## ZnIn3PTe3Se (P1)
HSE06 results
calculated density: 5.367 g/cm^3
mean distance to the closest neighbouring atom: 2.572 Å
lattice parameter along the a axis: 6.088 Å
cell length b: 7.384 Å
c-axis length: 7.417 Å
mean interatomic distance between tellurium and its 3 nearest neighbouring atoms: 2.785 Å

## CdSn4Se5 (I4/m)
PBEsol results
calculated density: 6.366 g/cm^3
mean distance to the closest neighbouring atom: 2.874 Å
lattice parameter along the a axis: 9.306 Å
c-axis length: 5.916 Å
mean bond length between the Se site and its 6 nearest neighbours: 2.949 Å

## Lu2TeH4 (R-3m)
PBEsol results
calculated density: 9.300 g/cm^3
mean distance to the closest neighbouring atom: 2.256 Å
lattice parameter along the a axis: 3.693 Å
c-axis length: 21.84 Å
mean bond length between the Lu site and its 7 nearest neighbours: 2.207 Å

## Al2SeS (P3m1)
HSE06+D3 results
calculated density: 2.896 g/cm^3
mean distance to the closest neighbouring atom: 2.372 Å
lattice parameter along the a axis: 3.641 Å
c-axis length: 16.48 Å
mean bond length between the Al site and its 4 nearest neighbours: 2.423 Å

## TlO (I4/mmm)
r2SCAN results
calculated density: 9.018 g/cm^3
mean distance to the closest neighbouring atom: 2.295 Å
lattice parameter along the a axis: 4.064 Å
c-axis length: 9.830 Å
mean bond length between the Tl site and its 4 nearest neighbours: 2.295 Å

## Zr3CN2 (P-3m1)
r2SCAN results
calculated density: 6.993 g/cm^3
mean distance to the closest neighbouring atom: 2.296 Å
lattice parameter along the a axis: 3.276 Å
c-axis length: 8.012 Å
mean bond length between the Zr site and its 6 nearest neighbours: 2.316 Å

## K2Te (Fm-3m), +1.5% uniaxial strain along [001]
HSE06 results
calculated density: 2.465 g/cm^3
mean distance to the closest neighbouring atom: 3.558 Å
shortest K–neighbor distance in the first coordination shell: 3.558 Å
d_max from K to its first coordination shell: 3.558 Å
average transverse strain: -0.399 %
lab value: unstrained K2Te (fluorite, Fm-3m): density = 2.52 g/cm³ (pycnometric)

## Ga2S2Se (I4_1md)
r2SCAN results
calculated density: 3.759 g/cm^3
mean distance to the closest neighbouring atom: 2.302 Å
lattice parameter along the a axis: 6.903 Å
c-axis length: 10.48 Å
mean interatomic distance between selenium and its 2 nearest neighbouring atoms: 2.351 Å

## Na2HfCl4Br2 (I4/m)
r2SCAN results
calculated density: 3.341 g/cm^3
mean distance to the closest neighbouring atom: 2.577 Å
lattice parameter along the a axis: 7.625 Å
c-axis length: 8.996 Å
mean bond length between the Na site and its 12 nearest neighbours: 3.677 Å

## Ir3Si2Al (P4/mmm)
r2SCAN results
calculated density: 13.73 g/cm^3
mean distance to the closest neighbouring atom: 2.554 Å
lattice parameter along the a axis: 2.822 Å
c-axis length: 10.02 Å
mean bond length between the Si site and its 8 nearest neighbours: 2.552 Å

## Sc3Pt2Zn (P4/mmm)
r2SCAN results
calculated density: 9.138 g/cm^3
mean distance to the closest neighbouring atom: 2.843 Å
lattice parameter along the a axis: 3.331 Å
c-axis length: 9.668 Å
mean bond length between the Pt site and its 14 nearest neighbours: 3.035 Å

## Cd5STe2Se2 (P1)
HSE06 results
calculated density: 5.469 g/cm^3
mean distance to the closest neighbouring atom: 2.647 Å
lattice parameter along the a axis: 6.260 Å
cell length b: 7.660 Å
c-axis length: 7.656 Å
mean interatomic distance between tellurium and its 4 nearest neighbouring atoms: 2.823 Å

## A15 V3Ge
r2SCAN results
calculated density: 7.051 g/cm^3
mean distance to the closest neighbouring atom: 2.438 Å
lattice parameter along the a axis: 4.736 Å
mean interatomic distance between germanium and its 12 nearest neighbouring atoms: 2.647 Å
lab value: a = 4.769 Å (beta-W type (A15), X-ray diffraction)

## Cu3Sc2AlO6 (C2/m)
r2SCAN results
calculated density: 4.729 g/cm^3
mean distance to the closest neighbouring atom: 1.892 Å
lattice parameter along the a axis: 5.371 Å
cell length b: 9.310 Å
c-axis length: 5.949 Å
conventional-cell β: 107.7 deg

## TiVBr6 (P-31m)
r²SCAN+D3(BJ) results
calculated density: 4.238 g/cm^3
mean distance to the closest neighbouring atom: 2.530 Å
lattice parameter along the a axis: 6.528 Å
c-axis length: 6.140 Å
mean bond length between the Ti site and its 6 nearest neighbours: 2.525 Å

## LaAu3Cu2 (P6/mmm)
r2SCAN results
calculated density: 12.55 g/cm^3
mean distance to the closest neighbouring atom: 2.731 Å
lattice parameter along the a axis: 5.630 Å
c-axis length: 4.129 Å
mean bond length between the Au site and its 8 nearest neighbours: 2.721 Å

## ScCu4In (F-43m)
r2SCAN results
calculated density: 7.968 g/cm^3
mean distance to the closest neighbouring atom: 2.621 Å
lattice parameter along the a axis: 7.014 Å
mean bond length between the Sc site and its 16 nearest neighbours: 2.940 Å

## Nb2VIr (Ama2)
r2SCAN results
calculated density: 11.18 g/cm^3
mean distance to the closest neighbouring atom: 2.575 Å
lattice parameter along the a axis: 5.067 Å
cell length b: 7.099 Å
c-axis length: 7.085 Å
mean interatomic distance between niobium and its 14 nearest neighbouring atoms: 2.927 Å

## CrPd2Zn (Fmmm)
PBEsol results
calculated density: 9.831 g/cm^3
mean distance to the closest neighbouring atom: 2.660 Å
lattice parameter along the a axis: 5.601 Å
cell length b: 5.617 Å
c-axis length: 7.092 Å
mean bond length between the Cr site and its 12 nearest neighbours: 2.708 Å

## LaBr3 (lanthanum tribromide) (Cmcm)
r²SCAN+D3(BJ) results
calculated density: 5.076 g/cm^3
mean distance to the closest neighbouring atom: 3.024 Å
lattice parameter along the a axis: 4.256 Å
cell length b: 12.55 Å
c-axis length: 9.276 Å
mean interatomic distance between bromine and its 2 nearest neighbouring atoms: 3.042 Å
lab value: LaBr3 (P63/m): density = 5.057 g/cm³ (298 K)

## Na2TiSe3 (Imm2)
r2SCAN results
calculated density: 3.032 g/cm^3
mean distance to the closest neighbouring atom: 2.526 Å
lattice parameter along the a axis: 4.166 Å
cell length b: 13.07 Å
c-axis length: 6.656 Å
mean bond length between the Na site and its 4 nearest neighbours: 2.874 Å

## SnPtTe4 (P2/m)
r2SCAN results
calculated density: 7.947 g/cm^3
mean distance to the closest neighbouring atom: 2.803 Å
lattice parameter along the a axis: 5.246 Å
cell length b: 4.097 Å
c-axis length: 8.041 Å
conventional-cell β: 94.93 deg

## HfTiTe4 (I-4m2)
r2SCAN results
calculated density: 6.656 g/cm^3
mean distance to the closest neighbouring atom: 2.792 Å
lattice parameter along the a axis: 5.641 Å
c-axis length: 11.55 Å
avg. 1NN shell distance (Te site): 2.812 Å

## HgGa4P4Te (R3m)
r2SCAN results
calculated density: 5.367 g/cm^3
mean distance to the closest neighbouring atom: 2.406 Å
lattice parameter along the a axis: 3.944 Å
c-axis length: 50.36 Å
mean bond length between the Te site and its 4 nearest neighbours: 2.760 Å

## Hf4O2AsTe (P-6m2)
r2SCAN results
calculated density: 11.95 g/cm^3
mean distance to the closest neighbouring atom: 2.444 Å
lattice parameter along the a axis: 3.489 Å
c-axis length: 12.50 Å
mean bond length between the O site and its 6 nearest neighbours: 2.315 Å

## AuAlSe2 (P42/m)
r2SCAN results
calculated density: 5.415 g/cm^3
mean distance to the closest neighbouring atom: 2.432 Å
lattice parameter along the a axis: 6.099 Å
c-axis length: 6.296 Å
mean bond length between the Au site and its 2 nearest neighbours: 2.435 Å

## Mn4Zn3GaPb4 (Amm2)
r2SCAN results
remark: not the ground state
calculated density: 9.071 g/cm^3
mean distance to the closest neighbouring atom: 2.726 Å
lattice parameter along the a axis: 6.085 Å
cell length b: 6.082 Å
c-axis length: 13.00 Å
mean bond length between the Pb site and its 9 nearest neighbours: 3.010 Å

## Ba4SiGeTe8 (Pm)
HSE06 results
calculated density: 5.157 g/cm^3
mean distance to the closest neighbouring atom: 2.812 Å
lattice parameter along the a axis: 7.688 Å
cell length b: 7.677 Å
c-axis length: 9.603 Å
conventional-cell β: 108.3 deg

## In3Ga2As5 (Imm2)
r2SCAN results
calculated density: 5.467 g/cm^3
mean distance to the closest neighbouring atom: 2.516 Å
lattice parameter along the a axis: 4.187 Å
cell length b: 20.94 Å
c-axis length: 5.949 Å
mean bond length between the As site and its 4 nearest neighbours: 2.570 Å

## TaPdS2 (R-3m)
PBEsol results
calculated density: 8.514 g/cm^3
mean distance to the closest neighbouring atom: 2.313 Å
lattice parameter along the a axis: 3.196 Å
c-axis length: 23.25 Å
mean bond length between the Ta site and its 6 nearest neighbours: 2.447 Å

## SrO4I2 (Ccce)
HSE06+D3 results
calculated density: 4.900 g/cm^3
mean distance to the closest neighbouring atom: 1.956 Å
lattice parameter along the a axis: 6.215 Å
cell length b: 14.80 Å
c-axis length: 5.973 Å
mean bond length between the I site and its 2 nearest neighbours: 1.847 Å

## LiBa2CuBi2 (P-6m2)
r2SCAN results
calculated density: 6.610 g/cm^3
mean distance to the closest neighbouring atom: 3.077 Å
lattice parameter along the a axis: 4.837 Å
c-axis length: 9.459 Å
mean bond length between the Bi site and its 3 nearest neighbours: 2.793 Å